Computed values

Compound	System	Functional	Remark	Result
atomic Cl adsorbed on Si-terminated tetragonal MoSi2(112) precovered with 3.6 (Cp) per nm²	1.65 nm² surface supercell	rev-vdW-DF2	the search may have missed a lower arrangement of the layer	shortest interfacial Cl–Si bond, adsorbate Cl to surface Si 2.14 Å
Cl/NiSi$_{2}$(111) (adatom, Si-terminated surface, preadsorbed CH$_{3}$ at 3.5 nm⁻²)	1.15 nm² surface supercell	rev-vdW-DF2	-	shortest interfacial Cl–Si bond, adsorbate Cl to surface Si 2.13 Å
Cl adsorbed as a single atom on CoSi(100) with Co/Si termination and 3.4 CO units per nm² preadsorbed	1.17 nm² surface supercell	rev-vdW-DF2	-	shortest interfacial Cl–Si bond, adsorbate Cl to surface Si 2.21 Å; shortest interfacial Cl–Co bond, adsorbate Cl to surface Co 2.42 Å